Computed values

Formula  Symmetry  Case  Method  Result
Bi1 In1 Ni3  P-6m2  -  r²SCAN+rVV10  DOS near EF (about ±0.2 eV) 0.614 states/eV per atom
Ba2MnFeO6  P4/mmm  -  DFT-r2SCAN  DOS near EF (about ±0.2 eV) 0.104 states/eV per atom; spin polarization near EF 82.06 %; highest spin magnetic moment among all atomic sites 3.155 μB
Al4 As1 P2 Sb1  Cm  -  PBE+D3(BJ)  calculated Eg^dir 0.924 eV
La2 Lu2 O9 Y2  P3m1  uniaxially strained by -2.4% along [0001]  DFT-PBE  average volume per atom 14.3 Å^3/atom
Fe1 Nb1 Se4  P2/m  at 1 gigapascals  rev-vdW-DF2  first-shell Fe bond distance (max.) 2.460 Å; volume change -2.539 %
Al1 As1 Ga3 P3  Cm  biaxially strained by -1.5% in the (001) plane  DFT-PBE  first-shell P bond distance (max.) 2.397 Å; strain perpendicular to the (001) plane 1.062 %
Hg3 Si1 Te1  Pmmm  -  WC  calculated E_gap 0.00 eV
As1 Hg2 I1  R3m  biaxially strained by -0.8% in the (0001) plane  DFT-PBEsol  average volume per atom 33.0 Å^3/atom